According to DFT (r2SCAN), an O atom (bonded to 2 Ga and 1 Zn; 3.35 Å from the defect) at interstitial H (charge -1; as a hydroxyl; nearest metals Zn at 2.4 Å, Zn at 2.4 Å, In at 2.5 Å, Ga at 2.6 Å and In at 2.6 Å) in amorphous InGaZnO<sub>4</sub> quenched at 270 K/ps (remark: such values missed their lab check; a learned potential made the glass; metals trap two of the electrons, and in HSE06 such forms are almost never as stable as charge +1) has a quadrupole coupling C_Q of ¹⁷O of 5.86 MHz and a field-gradient asymmetry η of 0.30.